Calculated properties

SbSiSe3 (021) surface [P2_1/c, No. 14] by r2SCAN+rVV10 (remark: may be polar) => surface energy 0.41 J/m2
Na4Pd2O [C2/c], (061) surface by DFT (PBEsol) => surface energy 0.27 J/m2
AgMgAuSiTe4 (101) surface [I-4, No. 82] by r2SCAN+rVV10 => surface energy 0.35 J/m2
hafnium aluminum nitride (Hf5Al3N) [P6_3/mcm, No. 193], (0001) slab by DFT (r2SCAN) => surface energy 2.11 J/m2
BeSiS3 (201) surface [P-42m, No. 111] by DFT (r2SCAN) (remark: perhaps lowered by a distortion) => surface energy 0.29 J/m2
Nb6AlSn intermetallic [Pm-3, No. 200], (111) slab by DFT (PBEsol) => surface energy 2.12 J/m2
GeAs2Te4 [Cm], (112) surface by r2SCAN+rVV10 => surface energy 0.37 J/m2
rubidium platinum sulfide (Rb10Pt9S14) [R3m, No. 160], (10-14) slab by DFT (r2SCAN) (remark: may be polar) => surface energy 0.36 J/m2
yttrium indium silicide (Y2InSi2) [P4/mbm, No. 127], (110) slab by DFT (r2SCAN) => surface energy 1.01 J/m2
ScGaTi2TaSbO12 (100) surface [Cm, No. 8] by DFT (r2SCAN) => surface energy 1.09 J/m2
Ag2GaNbO2(AsO4)2 (210) surface [Pna2_1, No. 33] by r2SCAN+rVV10 (remark: perhaps lowered by a distortion) => surface energy 1.01 J/m2
MgIn3Sb3Te (02-21) surface [R3m, No. 160] by r2SCAN+rVV10 (remark: may be polar) => surface energy 0.59 J/m2
K2Ba6Cd7Sn9Ge30 (11-23) surface [R3, No. 146] by r2SCAN+rVV10 (remark: may be polar) => surface energy 0.80 J/m2
Pt4SeS3 [P2], (111) surface by DFT (r2SCAN) (remark: may be polar) => surface energy 1.13 J/m2
olivine Fe2GeS4 (101) surface by DFT (r2SCAN) => surface energy 0.49 J/m2
Cr2AlSi3 [P4mm], (001) surface by DFT (r2SCAN) => surface energy 1.90 J/m2